Computed values

When perovskite-phase SrHfO3 with Ta occupying 1 of the Hf sites and N occupying 1 of the O sites in 8 formula units (minimum-energy configuration among those sampled, fully optimized, P1 symmetry, a ≤ b ≤ c in pseudocubic notation, monodomain, clamped-cell response at 0 K) is calculated with r2SCAN+rVV10 with PBEsol's Born charges and ε∞ (remark: not checked against measurements; the cell is polar, so this may be a frozen ferroelectric's response), the large-signal permittivity along a over ±1 MV/cm is 31.0, the field-induced polarization along a at 1 MV/cm (stiffer sense) is 2.66 μC/cm2, the W_st (1 MV/cm, E ∥ a, stiffer sense) is 1.32 J/cm³, the induced dipole moment per unit volume along a at 1 MV/cm (softer bias polarity) is 2.66 μC/cm2 and the energy storage density at 1 MV/cm along the a axis, in the softer sense is 1.34 J/cm³.

We ran DFT-PBEsol on anatase-type TiO2 containing 1 interstitial Li and 1 Ti-site Ga for every 8 formula units (lowest-energy arrangement identified, zero stress, space group P222, ideal anatase setting with a ≤ b, monodomain, clamped (constant-strain) response at 0 K) (remark: the same calculation in r2SCAN+rVV10 missed its lab check) and found that its dielectric constant along b between fields of ±1 MV/cm is 78.0, its P_ind along b at 1 MV/cm is 6.82 μC/cm2 and its stored energy density U under an electric field of 1 MV/cm along b is 3.18 J/cm³.

We ran DFT-PBEsol on rutile-phase TiO2 with 1 beryllium substituted for titanium and 1 interstitial beryllium for every 16 formula units (lowest arrangement found, stress-free, space group C2/m, the ideal rutile cell's axes a ≤ b, single domain at 0 K and fixed strain) (remark: the same calculation in r2SCAN+rVV10 missed its lab check; the rutile cell is partly reconstructed; the rutile cell can't hold a distortion that may lower it; undoped rutile TiO2 comes out much too soft) and found that its secant permittivity along c between ±1 MV/cm is 245, its induced dipole moment per unit volume along c in a 1 MV/cm field is 21.60 μC/cm2 and its W_st (1 MV/cm, E ∥ c) is 9.11 J/cm³.

When the Ruddlesden-Popper phase Ba3Ti2O7 ((001)-oriented single-domain I4/mmm film, misfit strain u_m = -2%, parent RP axes ordered a ≤ b, 0 K, fixed-strain boundary conditions) is calculated with DFT (LDA) (remark: the same calculation in r2SCAN+rVV10 missed its lab check), the out-of-plane dielectric constant between fields of ±1 MV/cm is 33.4, the P(1 MV/cm) − P(0) along the film normal is 2.87 μC/cm2 and the energy density ∫E dP on charging to 1 MV/cm along the surface normal is 1.43 J/cm³.

When perovskite SrTiO3 with 6 Ti replaced by Zr in a supercell of 8 formula units (single SQS realization, relaxed to zero stress then held at constant strain, P21 symmetry, a ≤ b ≤ c in the pseudocubic frame, monodomain state at 0 K) is calculated with DFT-PBEsol (remark: not checked against measurements; the cell is polar, so this may be a frozen ferroelectric's response; omits the quantum motion that keeps real SrTiO3 non-polar), the large-signal permittivity along a over ±1 MV/cm is 60.7, the ΔP_a at E = 1 MV/cm is 5.29 μC/cm2 and the a-axis stored energy density U at 1 MV/cm is 2.60 J/cm³.

We ran r2SCAN+rVV10 with PBEsol's Born charges and ε∞ on an anatase cell of 8 TiO2 units with 5 of its titanium atoms replaced by zirconium (SG P2, 1 SQS cell, unstressed, ideal-anatase axes a ≤ b, 1 domain, 0 K, const. strain) (remark: this method missed its lab check) and found that its dielectric constant along b between fields of ±1 MV/cm is 27.3, its P_ind along b at 1 MV/cm is 2.33 μC/cm2 and its stored energy density U under an electric field of 1 MV/cm along b is 1.16 J/cm³.

When rutile-phase TiO2 containing 2 In and 2 Sb in place of Ti atoms per 8 formula units (lowest arrangement found, stress-free, space group C2/m, the ideal rutile cell's axes a ≤ b, single domain at 0 K and fixed strain) is calculated with r2SCAN+rVV10 with PBEsol's Born charges and ε∞ (remark: this method missed its lab check; functionals disagree on whether it's polar; undoped rutile TiO2 comes out much too soft), the secant permittivity along c between ±1 MV/cm is 223, the induced dipole moment per unit volume along c in a 1 MV/cm field is 19.68 μC/cm2 and the W_st (1 MV/cm, E ∥ c) is 4.49 J/cm³.

We ran DFT (LDA) on PrAlO3 perovskite (single-domain R-3c phase at 0 K, strain fixed at the stress-free geometry, pseudocubic a ≤ b ≤ c) (remark: not checked against measurements) and found that its secant permittivity along c between ±1 MV/cm is 22.7, its induced dipole moment per unit volume along c in a 1 MV/cm field is 1.92 μC/cm2 and its W_st (1 MV/cm, E ∥ c) is 0.96 J/cm³.

We ran DFT-PBEsol on perovskite CaTiO3 ((111) film clamped to the lattice of SrRuO3, space group Pc, pseudocubic axes a ≤ b ≤ c, single domain at 0 K and fixed strain) (remark: the same calculation in r2SCAN+rVV10 missed its lab check; the field probably drives it into or near another form; the cell is polar, so this may be a frozen ferroelectric's response; r2SCAN+rVV10 overestimates undoped CaTiO3's permittivity) and found that its out-of-plane dielectric constant between fields of ±1 MV/cm is 223, its induced polarization along the film normal at E = 1 MV/cm (stiffer bias polarity) is 11.08 μC/cm2 and its stored energy density at an out-of-plane field of 1 MV/cm in the stiffer direction is 5.20 J/cm³.

We ran DFT-PBEsol on rutile-phase TiO2 with 4 substitutional Si on the Ti sublattice per 8-formula-unit supercell (one stress-free SQS cell, Cm symmetry, axes of ideal rutile with a ≤ b, monodomain, T = 0 K, fixed strain) (remark: the same calculation in r2SCAN+rVV10 missed its lab check; the cell is polar, so this may be a frozen ferroelectric's response; undoped rutile TiO2 comes out much too soft) and found that its dielectric constant along b between fields of ±1 MV/cm is 36.4, its induced dipole moment per unit volume along b at 1 MV/cm (dielectrically stiffer sense) is 3.11 μC/cm2, its energy storage density at 1 MV/cm along b, in the stiffer direction is 1.54 J/cm³, its induced polarization ΔP at E = 1 MV/cm in the more polarizable sense of b is 3.16 μC/cm2 and its stored energy density at 1 MV/cm along the b axis for the softer field polarity is 1.58 J/cm³.

We ran DFT (LDA) on rutile-phase TiO2 with 1 substitutional Si on the Ti sublattice per 8-formula-unit supercell ((001) film biaxially strained by -2%, C2/m structure, indexed on the parent rutile cell with a ≤ b, single domain, clamped at constant strain, 0 K) (remark: the same calculation in r2SCAN+rVV10 missed its lab check; undoped rutile TiO2 comes out much too soft) and found that its out-of-plane dielectric constant between fields of ±1 MV/cm is 101, its P(1 MV/cm) − P(0) along the film normal is 8.85 μC/cm2 and its energy density ∫E dP on charging to 1 MV/cm along the surface normal is 4.36 J/cm³.

When perovskite-phase CaTiO3 with Y occupying 2 of the Ca sites and Al occupying 2 of the Ti sites in 8 formula units (single SQS realization, relaxed to zero stress then held at constant strain, P1 symmetry, a ≤ b ≤ c in the pseudocubic frame, monodomain state at 0 K) is calculated with r2SCAN+rVV10 with PBEsol's Born charges and ε∞ (remark: this method missed its lab check; the perovskite cell's tilts and polarity may come from its cation order; the cell is polar, so this may be a frozen ferroelectric's response; r2SCAN+rVV10 overestimates undoped CaTiO3's permittivity), the large-signal permittivity along a over ±1 MV/cm is 66.7, the field-induced polarization along a at 1 MV/cm (stiffer sense) is 5.80 μC/cm2, the W_st (1 MV/cm, E ∥ a, stiffer sense) is 2.82 J/cm³, the induced dipole moment per unit volume along a at 1 MV/cm (softer bias polarity) is 5.83 μC/cm2 and the energy storage density at 1 MV/cm along the a axis, in the softer sense is 2.79 J/cm³.